Task: estimate the r2SCAN meta-GGA result for monoclinic ordered Zr0.8Ti0.2C(100) in C2/m (thickness t = 9.5 Å).
Answer: theoretical energy gap 0.00 eV

Task: estimate the DFT-LDA result for monoclinic V3Al3BiSb2 in C2.
Answer: total magnetic moment per atom 0.12 μB/atom

Q: What does PBE+D3(BJ) give for a nanosheet of monoclinic ordered Hf0.5Zr0.5S2 in P2/m (thickness of 2 layers) (remark: doubtful)?
A: The conduction-band effective mass is 0.42 m_0.

Task: estimate the DFT-LDA result for a (0001) film of CoNi2 (about 12 Å thick ({111} on the underlying cubic axes)).
Answer: average DOS within approximately ±0.2 eV of the Fermi level 1.319 states/eV per atom, degree of spin polarisation around E_F -74.70 % and largest local magnetic moment (spin contribution) 1.685 μ_B